With r²SCAN, we obtain for substitutional gold neighboring oxygen at an interstitial site in Si-I (total magnetization (μB): 0 for q = +1, 1 for q = 0) (remark: such barriers missed their lab check, and real ones can be far lower) a Marcus capture barrier (electron capture at charge +1) of 1.20 eV, a classical capture barrier from the configuration-coordinate curves (hole capture at charge 0) of 0.03 eV and a Marcus capture barrier (hole capture at charge 0) of 0.02 eV.